DFT results

C$_{4}$NbZr$_{4}$ (I4/m) | MS1 | formation energy -0.78 eV/atom
Al$_{8}$Cu (I4/mmm) | PET-OMat-S (machine-learned potential) | Hill shear modulus 26.75 GPa | aggregate Young's modulus Y (VRH) 72.10 GPa | elastic stiffness c11 116.4 GPa | elastic stiffness c12 58.49 GPa | elastic stiffness c13 62.18 GPa | elastic stiffness c33 111.7 GPa
Cl$_{6}$CrMgRb (P312), ferromagnetically ordered | DFT (r2SCAN) | maximum atom-resolved spin moment 2.948 μB
Ag$_{2}$CuRbSe$_{2}$ (C2/m) | PET-OMat-S (machine-learned potential) | bulk elastic modulus 12 GPa
As$_{2}$Cd$_{2}$PbSb$_{2}$Sn (P1) | DFT (r2SCAN) | a-axis lattice constant 6.395 Å | b lattice parameter 6.401 Å | c lattice constant 7.737 Å | density 6.051 g cm⁻³ | average nearest-neighbour interatomic distance 2.705 Å
WV2MoSe8 (Cm) | PBEsol+DMFT | largest long-lived d-shell local moment in the paramagnetic state 0.392 μB | largest instantaneous d-shell magnetic moment 1.826 μB | effective mass enhancement 1.336
Ge$_{2}$P$_{4}$SiSn (I$\bar{4}$) | DFT (PBEsol) (remark: doubtful: it relaxed to a cell whose proportions differ from the given one's by over 8%) | N(E) within ~0.2 eV of E$_{F}$ 0.351 states/eV per atom
Cr$_{2}$Ru (Fd$\bar{3}$m) | PET-OMat-S (machine-learned potential) | formation energy 0.04 eV/atom
KVSe2O8 (C2/m) | DFT (PBEsol) | calculated band gap 0.00 eV
Co$_{3}$CuRu$_{3}$ (R3m) | DFT (PBEsol) | volume 11.9 Å³/atom
Mn$_{3}$NPt (P$\bar{4}$m2) | HSE12 | magnetization M 0.00 μB/atom
C$_{6}$H$_{12}$N$_{2}$PdS$_{4}$ (P$\bar{1}$), -2% equibiaxial strain in (100) | DSH | calculated direct band gap 4.984 eV
Ga6P3AsSb2 (P3m1) | DFT (PBEsol) | volume 23.3 Å³/atom
As$_{3}$Ga$_{6}$P$_{2}$Sb (Cm), +1% [001] uniaxial strain | DFT (PBEsol) | volume 23.0 Å³/atom
AlAs$_{3}$Ga$_{5}$P$_{3}$ (P3m1) | DFT (r2SCAN) | formation energy -0.52 eV/atom
Nb8Au (I4/mmm) | DFT (r2SCAN) | N(E) within ~0.2 eV of E$_{F}$ 0.857 states/eV per atom
Te$_{2}$V (P$\bar{3}$m1) | r2SCAN+rVV10 | magnetization M 0.43 μB/atom
Fe$_{6}$Ge$_{6}$Mn (P6/mmm), -1% [11$\bar{2}$0] uniaxial strain | DFT (PBEsol) | magnetization M 0.93 μB/atom
F$_{4}$GePt (Pmn2$_{1}$) | DFT (r2SCAN) | calculated band gap 0.00 eV
C$_{2}$GaHf$_{4}$Te (P$\bar{6}$m2) | rMS-RPBEl | N(E) within ~0.2 eV of E$_{F}$ 0.208 states/eV per atom
orthorhombic BaCaSnO4 (Cmc21, orthorhombic) | evGW0@r2SCAN | calculated direct band gap 4.981 eV
AlCo$_{3}$Y$_{2}$ (R$\bar{3}$m), cell parameters taken from Y$_{2}$FeCo$_{3}$ | N12 | calculated band gap 0.00 eV
CdSe$_{5}$Sn$_{4}$ (I4/m), +0.75% equibiaxial strain in (001) | PET-OMAD-S (machine-learned potential) | volume 25.9 Å³/atom
AgPbZr (I4/mmm) | DFT (PBEsol) | N(E) within ~0.2 eV of E$_{F}$ 0.347 states/eV per atom
Zr5Cu3 (P4/mmm), +0.5% biaxial strain in the (001) plane | EAM (force field) | strain energy per atom 0.402 meV/atom | half-trace of the in-plane stress tensor (compression negative) 0.671 GPa
C$_{4}$Ta$_{4}$W (I4/m) | MACE-MPA-0 (machine-learned potential) (remark: without LO-TO splitting) | maximum zone-center phonon frequency (no LO-TO splitting) 648 cm⁻¹
C26H26S2 (P-1), at 1 GPa | r2SCAN+D3(BJ) | softest optical mode frequency at q = 0 (negative if unstable) 62.54 cm⁻¹
CuGaSnSe4 (I-4) | hybrid DFT (HSE06) | calculated direct band gap 1.583 eV | reciprocal of the direction-averaged inverse hole effective mass 0.416 m_0
CoMoTa (P3m1) | DFT (r2SCAN) | magnetization M 0.50 μB/atom
CaNi$_{2}$Sb$_{2}$ (C2/m) | PET-OMat-S (machine-learned potential) | energy per atom referenced to the I4/mmm structure -14.36 meV/atom
GaNi$_{2}$Ti (P4/mmm) | DFT (r2SCAN) | softest optical mode frequency at q = 0 (negative if unstable) 144.3 cm⁻¹
Al$_{7}$NSb$_{6}$ (I$\bar{4}$m2) | DFT (PBEsol) (remark: without LO-TO splitting) | maximum zone-center phonon frequency (no LO-TO splitting) 367 cm⁻¹